DFT results

## GdPdPb (No. 189)
r²SCAN results
ΔH_f: -0.78 eV per atom

## scheelite-type calcium molybdate
r²SCAN results
ΔH_f: -2.75 eV per atom
observed: formation enthalpy -1546 kJ/mol (tetragonal, 298 K)

## YBr (P4/nmm)
r2SCAN+rVV10 results
ΔH_f: -1.38 eV per atom

## La3AcN2Te3 (No. 8)
r2SCANh results
ΔH_f: -1.90 eV per atom